Crystal, Space group, Theory, Δn at 589 nm (for hν < direct Eg), sub-direct-gap refractive index n(589 nm)
monoclinic Hg3Ge2O5, C2, "r2SCAN with independent particles and HSE06's gap, at 589 nm", 1.562, 2.89
Si10N13, P-6, "r2SCAN+rVV10 with independent particles and HSE06's gap, at 589 nm", 0.009, 2.04
monoclinic RbKBr6 (rubidium potassium bromide), P2/m, "r2SCAN with independent particles and HSE06's gap, at 589 nm", 0.729, 2.11
tetragonal CdSiSe3, I-42d, "r2SCAN with independent particles and HSE06's gap, at 589 nm", 0.060, 2.61
Cd2Cl5(CN), Cm, "r2SCAN+rVV10 with independent particles and HSE06's gap, at 589 nm", 0.600, 1.84
trigonal KMoAsO6, P312, "r2SCAN with independent particles and HSE06's gap, at 589 nm", 0.240, 2.11
orthorhombic Cs2BaO2 (cesium barium oxide), Pbcn, "r2SCAN+rVV10 with independent particles and HSE06's gap, at 589 nm", 0.017, 1.97
sulvanite-type copper tantalum sulfide, -, "r2SCAN with independent particles and HSE06's gap, at 589 nm", 0.000, 2.62
double perovskite strontium aluminum niobate, -, "r2SCAN with independent particles and HSE06's gap, at 589 nm", 0.000, 2.09
cubic Cd3Ga4MoO12 (cadmium gallium molybdenum oxide), Ia-3, "r2SCAN with independent particles and HSE06's gap, at 589 nm", 0.000, 2.32
orthorhombic AgMoO2(AsO4), Pnma, "r2SCAN with independent particles and HSE06's gap, at 589 nm", 0.210, 2.12
monoclinic tin(II) tungstate (SnWO4), P2_1/c, "r2SCAN+rVV10 with independent particles and HSE06's gap, at 589 nm", 0.089, 2.29
orthorhombic K2CdO2 (potassium cadmium oxide), Pbcn, "r2SCAN with independent particles and HSE06's gap, at 589 nm", 0.130, 1.89
monoclinic antimony(III) oxychloride (SbOCl), P2_1/c, "r2SCAN with independent particles and HSE06's gap, at 589 nm", 0.081, 2.09
hexagonal InBO2, P6_3/m, "r2SCAN with independent particles and HSE06's gap, at 589 nm", 1.391, 2.37
monoclinic Rb4Na2Zn2O5 (rubidium sodium zinc oxide), C2/m, "r2SCAN+rVV10 with independent particles and HSE06's gap, at 589 nm", 0.097, 1.80